DFT results

## Mg$_{2}$RhH$_{6}$ (Fm$\bar{3}$m)
DFT (r2SCAN) results
bulk modulus under hydrostatic pressure: 79 GPa
highest vibration at Γ, without the longitudinal shift: 1825 cm⁻¹

## PtAuInSn (P3m1)
DFT (PBEsol) results
resistivity at 300 K: 10.2 μΩ cm

## Ga$_{2}$As$_{2}$Te$_{5}$ (P$\bar{3}$m1)
r2SCAN+rVV10 results
energy of formation: -0.17 eV per atom

## Ta3SiC2S4 (P-3m1)
r2SCAN+rVV10 results
share of sunlight that a flat surface absorbs: 54 %
plasmonic quality −ε1/ε2 at 633 nm: 0.00
reflectance at 633 nm: 50 %

## KGe2SiP3 (Pmc21)
hybrid DFT (HSE06) results
calculated least direct gap: 2.20 eV

## CaSb$_{3}$O$_{4}$Br$_{3}$ (I4mm)
r2SCAN+rVV10 results
energy of formation: -1.59 eV per atom

## TaVP (I4/mmm)
DFT (PBEsol) results
net moment: 0.00 μB per atom

## tungsten oxytribromide (Immm)
DFT (r2SCAN) results
electronic permittivity: 5.77
lowest optical vibration: -16 cm⁻¹
highest vibration at Γ, with the longitudinal shift: 741 cm⁻¹
largest principal refractive index: 2.72
largest principal Born charge of W: 11.64 e

## CaPtGe$_{3}$ (I4mm)
DFT (r2SCAN) results
volume: 19.8 Å³ per atom

## Li$_{5}$NCl$_{2}$ (I$\bar{4}$m2)
hybrid DFT (HSE06) results
calculated least direct gap: 3.87 eV

## antiperovskite Y$_{3}$InC
DFT (r2SCAN) results
calculated band gap: 0.00 eV

## Pd4InPbBi2 (Cm)
DFT (r2SCAN) results
volume: 20.6 Å³ per atom

## potassium hexafluoroplumbate (P$\bar{3}$m1)
hybrid DFT (HSE06) results
calculated band gap: 5.52 eV

## tungsten aluminum boride MAB phase
DFT (r2SCAN) results
volume: 11.5 Å³ per atom

## CuCd$_{2}$InSe$_{4}$ (I$\bar{4}$2m)
r2SCAN+rVV10 results
density-of-states mass of the electrons: 0.05 mₑ
electron mass in the lightest direction: 0.06 mₑ
electron mass in the heaviest direction: 0.06 mₑ
electrons' distance to the next band at their edge: 2.20 eV
density-of-states mass of the holes: 1.60 mₑ
hole mass in the lightest direction: 0.92 mₑ

## MgZrN$_{2}$ (R$\bar{3}$m)
DFT (r2SCAN) results
static permittivity: 49.2